otherwise clean AlAs(110), reaction AsH3(g) + CH3* → AsH2* + CH4(g) (exchange with a surface group; the molecule's H atom bonds to the surface group's C atom, and the rest of the molecule stays on the surface) at a surface Al atom, a neighbouring As bears H, 1.36 nm² cell by r2SCAN+rVV10 => d(H–C) at the TS (bond formed) 1.44 Å, TS bond length of the As–H bond that is cleaved 1.82 Å, TS bond length of the Al–C bond that is cleaved 2.09 Å, lower bound on the imaginary frequency of the transition state 1094 1/cm
surface reaction IrCl(CO)$_3$(ads) → IrCl(CO)$_2$(ads) + CO(ads) on Al/Ir-terminated IrAl(110) with preadsorbed Ir at a coverage of 15.6 nm⁻², supercell area of 1.02 nm² by harmonic transition-state theory on r2SCAN+rVV10//rev-vdW-DF2 (remark: the same calculation in rev-vdW-DF2 missed its lab check on clean surfaces' barriers; the barrier may be far too high, as the path may not begin at the reactant's lowest pose; may be too fast, as any rise to the separated fragments isn't counted) => common logarithm of the reaction probability per molecule striking the surface from the gas at 300 °C 0.0
monoclinic ZrO2 (P21/c), Co on Zr's site, charge -1, spin 2, about C1 symmetry, nucleus: O with 1 Co at 2.01 Å and 2 Zr at 2.03 to 2.04 Å, 2.01 Å from the atom with the most spin by HSE06 hybrid DFT => local p-channel spin population (PAW-sphere projection) 0.123 electrons
hydroxylated m-HfO$_2$($\bar{1}$11) with 2.3 terminal and 2.3 bridging OH groups per nm², band of the symmetric C-H stretch of CH3 bonded to C (2 modes per cell) at the reacting site after the step O-H* + GaEt3 → O-GaEt2* + C2H6, 1.3 nm² surface cell by rev-vdW-DF2 (remark: the product may have lower forms) => mean internuclear distance r of the bonds taking part in the stretch 1.106 Å
α-quartz germanium(IV) oxide (P3$_1$21), complex formed by a fluorine atom occupying an oxygen lattice site and a fluorine atom occupying an oxygen lattice site (F$_{O}$–F$_{O}$), charge -1, spin 1/2, about C1 symmetry, nucleus: O with 2 Ge at 1.72 to 1.81 Å, 3.96 Å from the atom with the most spin by HSE06 hybrid DFT (remark: this charge is never the stable one) => local p-channel spin population (PAW-sphere projection) 0.040 electrons
wurtzite GaN (P63mc), Mn on Ga's site next to a vacancy of N, charge +2, spin 3/2, about Cs symmetry, nucleus: Ga with 3 N at 1.89 Å, 3.45 Å from the atom with the most spin by r2SCAN on HSE06 geometries (remark: may be spin-contaminated) => nuclear quadrupole coupling constant (NQCC) of gallium-69 85.8 MHz, atomic spin population (Voronoi partitioning) -0.120 electrons
the aqueous cleavage of the Si-C bond of SiF3-C(SiH3)3 (a cluster model of SiC or SiCO) by HF2⁻, 3 further explicit waters, etchant at 1 mol/L, associative path by LC-ωPBE-D3(BJ)/SMD//B3LYP-D4 (remark: this method missed its lab check; rough, as its top isn't a saddle) => Δ‡G at 25 °C (greatest increase from the reactants or any preceding local minimum) 100.8 kJ mol⁻¹, log10 of the per-bond transition state theory rate in s⁻¹ at 25 °C in 1 M etchant -4.9
amorphous oxide with a metal composition of In:Ga:Zn = 1:3:6, Ga atom (bonded to 4 O at 1.81 to 1.90 Å), melt-quench model no. 7, without defects by r2SCAN with semicore states (remark: such values missed their lab check; a learned potential made the glass; the sign means little, as η is near 1) => gallium-71 quadrupolar coupling C_Q -13.2 MHz
theta-aluminum(III) oxide (C2/m), complex formed by an aluminum-site vacancy and an iron atom occupying an aluminum lattice site (V$_{Al}$–Fe$_{Al}$), in the lowest-energy configuration along its migration path by r2SCAN meta-GGA (remark: a rival form or path lies close; the supercell may bias an open shell's anisotropy; not checked against measurements) => minimum principal component of the elastic dipole tensor, charge state -3, Fermi level at the valence band maximum (positive for expansion) -5.1 eV, intermediate principal value of the force dipole tensor (elastic dipole, positive for dilation of the crystal) in the -3 charge state, E$_F$ at the valence band top 11.1 eV, P$_1$ in the -3 charge state for E$_F$ = E$_v$ (elastic dipole principal values ordered P$_1$ ≥ P$_2$ ≥ P$_3$, positive for dilatation of the crystal) 16.2 eV
a-Zr$_2$Al$_2$O$_7$, one Kr atom, at the bottleneck of one simulation cell, centered 0.89 Å from the nearest atom of the unperturbed glass, shortest guest–host contact Kr···O 2.59 Å by transition-state theory on r2SCAN+rVV10 (remark: not checked against measurements; a learned potential made the glass; bonds of the glass change; the gas only turns or shifts at the saddle; a lower path may be missing; uncertain by an order of magnitude or more; a real film may be far more permeable) => cell-specific log10 permeability (mol/(m s Pa), dilute gas, T = 25 °C) -121.1, cell-specific log10 permeability (mol/(m s Pa), dilute gas, T = 200 °C) -81.7, cell-specific log10 permeability (mol/(m s Pa), dilute gas, T = 400 °C) -61.8
Sn_1 on monolayer MoTe$_2$ by transition-state theory on r2SCAN+rVV10 (remark: this method missed its lab check on barriers; a lower route may have been missed; functionals disagree on its spin; the prefactor is assumed, and may be tenfold off; only a scale, as the barrier is under 3 kT) => jump rate per path along the easiest diffusion direction at 400 °C 1.2e+12 s⁻¹
amorphous oxide with a metal composition of In:Ga:Zn = 10:1:1, H atom (of a hydroxyl; nearest O at 0.968 and 2.60 Å; its O has In at 2.15 Å (which has 5 O), In at 2.16 Å (5 O), In at 2.33 Å (6 O)) at interstitial H (charge +1; as a hydroxyl; nearest metals In at 2.7 Å, In at 2.7 Å, In at 2.9 Å, Zn at 3.1 Å and In at 3.1 Å) by HSE06 on r2SCAN geometries (remark: such values missed their lab check, which had only other elements; a learned potential made the glass) => ²H quadrupole coupling C_Q (eQV_zz/h) 0.294 MHz, quadrupole asymmetry parameter η 0.04